DFT results

With r2SCAN with HSE06 band edges, we obtain for interstitial H in beta-Li3PO4 in Pmn21 a spectral width of the emission at T = 300 K (h⁺ capture, initial q = -1) of 1.00 eV. With r2SCAN+rVV10 with HSE06 band edges, we obtain for Sb on Cu's site in chalcostibite CuSbS2 in Pnma (remark: further charges may be stable) a spectral width of the emission at T = 300 K (h⁺ capture, initial q = 0) of 0.24 eV.